DFT results

Zn₂(SeO₃)F₂ (Pnma), at 600 K by DFT (r2SCAN) -> 50% quantile of the κ_L-weighted phonon frequency distribution 55 cm⁻¹, 90% quantile of the κ_L-weighted phonon frequency distribution 278 cm⁻¹
CoGa3 (P42/mnm), at 600 K by DFT (r2SCAN) -> 50% quantile of the κ_L-weighted phonon frequency distribution 55 cm⁻¹, 90% quantile of the κ_L-weighted phonon frequency distribution 232 cm⁻¹
Mg₁₄NiVO₁₆ (P4/mmm), at 600 K by r2SCAN+U -> 50% quantile of the κ_L-weighted phonon frequency distribution 100 cm⁻¹, 90% quantile of the κ_L-weighted phonon frequency distribution 329 cm⁻¹
δ′-SrSiO3 (P21/c), at 600 K by DFT (r2SCAN) -> 50% quantile of the κ_L-weighted phonon frequency distribution 55 cm⁻¹, 90% quantile of the κ_L-weighted phonon frequency distribution 210 cm⁻¹
Pt₂Sc₂O₇ (Fd-3m), at 300 K by DFT (r2SCAN) -> 50% quantile of the κ_L-weighted phonon frequency distribution 55 cm⁻¹, 90% quantile of the κ_L-weighted phonon frequency distribution 127 cm⁻¹
Cu2HgGeTe3S (Cm), at 300 K by r2SCAN+rVV10 -> 50% quantile of the κ_L-weighted phonon frequency distribution 21 cm⁻¹, 90% quantile of the κ_L-weighted phonon frequency distribution 73 cm⁻¹
Ni₂In₃ (P-3m1), at 300 K by DFT (r2SCAN) -> 50% quantile of the κ_L-weighted phonon frequency distribution 57 cm⁻¹, 90% quantile of the κ_L-weighted phonon frequency distribution 138 cm⁻¹
TiFeRhGa (F-43m), at 300 K by DFT (r2SCAN) -> 50% quantile of the κ_L-weighted phonon frequency distribution 114 cm⁻¹, 90% quantile of the κ_L-weighted phonon frequency distribution 219 cm⁻¹
InSe2O5F (C2221), at 300 K by DFT (r2SCAN) -> 50% quantile of the κ_L-weighted phonon frequency distribution 37 cm⁻¹, 90% quantile of the κ_L-weighted phonon frequency distribution 76 cm⁻¹
half-Heusler ScPdSb (F-43m), at 600 K by DFT (r2SCAN) -> 50% quantile of the κ_L-weighted phonon frequency distribution 65 cm⁻¹, 90% quantile of the κ_L-weighted phonon frequency distribution 114 cm⁻¹
ZnMnCr4Se8 (F-43m), at 300 K by DFT (r2SCAN) -> 50% quantile of the κ_L-weighted phonon frequency distribution 45 cm⁻¹, 90% quantile of the κ_L-weighted phonon frequency distribution 95 cm⁻¹
Sr₂GeSe₄ (Ama2), at 300 K by r2SCAN+rVV10 -> 50% quantile of the κ_L-weighted phonon frequency distribution 34 cm⁻¹, 90% quantile of the κ_L-weighted phonon frequency distribution 133 cm⁻¹
FeV(PO4)2F2 (P-1), at 300 K by r2SCAN+U -> 50% quantile of the κ_L-weighted phonon frequency distribution 76 cm⁻¹, 90% quantile of the κ_L-weighted phonon frequency distribution 283 cm⁻¹
Lu₁₅ScO₂₄ (C2), at 300 K by DFT (r2SCAN) -> 50% quantile of the κ_L-weighted phonon frequency distribution 49 cm⁻¹, 90% quantile of the κ_L-weighted phonon frequency distribution 95 cm⁻¹
TiGe₂O₆ (C2/c), at 600 K by DFT (r2SCAN) -> 50% quantile of the κ_L-weighted phonon frequency distribution 109 cm⁻¹, 90% quantile of the κ_L-weighted phonon frequency distribution 492 cm⁻¹
AgIn₅S₈ (P-42m), at 600 K by r2SCAN+rVV10 -> 50% quantile of the κ_L-weighted phonon frequency distribution 31 cm⁻¹, 90% quantile of the κ_L-weighted phonon frequency distribution 89 cm⁻¹
TaMnFeGe (F-43m), at 300 K by DFT (r2SCAN) -> 50% quantile of the κ_L-weighted phonon frequency distribution 99 cm⁻¹, 90% quantile of the κ_L-weighted phonon frequency distribution 229 cm⁻¹
Na₄SnS₄ (P-42₁c), at 300 K by DFT (r2SCAN) -> 50% quantile of the κ_L-weighted phonon frequency distribution 34 cm⁻¹, 90% quantile of the κ_L-weighted phonon frequency distribution 149 cm⁻¹
Sr₂TiIrO₆ (C2/m), at 300 K by DFT (r2SCAN) -> 50% quantile of the κ_L-weighted phonon frequency distribution 90 cm⁻¹, 90% quantile of the κ_L-weighted phonon frequency distribution 258 cm⁻¹
CaZrV2O8 (I-4m2), at 600 K by DFT (r2SCAN) -> 50% quantile of the κ_L-weighted phonon frequency distribution 88 cm⁻¹, 90% quantile of the κ_L-weighted phonon frequency distribution 308 cm⁻¹
Cr₂O(PO₄) (C2/c), at 300 K by r2SCAN+U -> 50% quantile of the κ_L-weighted phonon frequency distribution 89 cm⁻¹, 90% quantile of the κ_L-weighted phonon frequency distribution 265 cm⁻¹
Y₂Ni₂O₇ (Fd-3m), at 600 K by r2SCAN+U -> 50% quantile of the κ_L-weighted phonon frequency distribution 74 cm⁻¹, 90% quantile of the κ_L-weighted phonon frequency distribution 288 cm⁻¹
Mg₃SeO₆ (R-3), at 300 K by DFT (r2SCAN) -> 50% quantile of the κ_L-weighted phonon frequency distribution 94 cm⁻¹, 90% quantile of the κ_L-weighted phonon frequency distribution 185 cm⁻¹
CaLa₂Se₄ (I-42d), at 600 K by r2SCAN+rVV10 -> 50% quantile of the κ_L-weighted phonon frequency distribution 44 cm⁻¹, 90% quantile of the κ_L-weighted phonon frequency distribution 133 cm⁻¹
Tl₂ZrS₃ (P2₁/m), at 300 K by r2SCAN+rVV10 -> 50% quantile of the κ_L-weighted phonon frequency distribution 31 cm⁻¹, 90% quantile of the κ_L-weighted phonon frequency distribution 180 cm⁻¹
K₂Hf₃OF₁₂ (R-3m), at 600 K by DFT (r2SCAN) -> 50% quantile of the κ_L-weighted phonon frequency distribution 54 cm⁻¹, 90% quantile of the κ_L-weighted phonon frequency distribution 152 cm⁻¹
ZnTiTeO₆ (P-31c), at 300 K by DFT (r2SCAN) -> 50% quantile of the κ_L-weighted phonon frequency distribution 72 cm⁻¹, 90% quantile of the κ_L-weighted phonon frequency distribution 325 cm⁻¹
NaTbSe₂ (R-3m), at 300 K by r2SCAN+rVV10 -> 50% quantile of the κ_L-weighted phonon frequency distribution 67 cm⁻¹, 90% quantile of the κ_L-weighted phonon frequency distribution 139 cm⁻¹
KErS2 (R-3m), at 300 K by r2SCAN+rVV10 -> 50% quantile of the κ_L-weighted phonon frequency distribution 64 cm⁻¹, 90% quantile of the κ_L-weighted phonon frequency distribution 126 cm⁻¹
delafossite AgRhO2 (R-3m), at 300 K by DFT (r2SCAN) -> 50% quantile of the κ_L-weighted phonon frequency distribution 131 cm⁻¹, 90% quantile of the κ_L-weighted phonon frequency distribution 242 cm⁻¹
HfV₂F₈ (C2/m), at 600 K by r2SCAN+U -> 50% quantile of the κ_L-weighted phonon frequency distribution 52 cm⁻¹, 90% quantile of the κ_L-weighted phonon frequency distribution 189 cm⁻¹
Rh2O3(II)-type In₂O₃, at 300 K by DFT (r2SCAN) -> 50% quantile of the κ_L-weighted phonon frequency distribution 63 cm⁻¹, 90% quantile of the κ_L-weighted phonon frequency distribution 159 cm⁻¹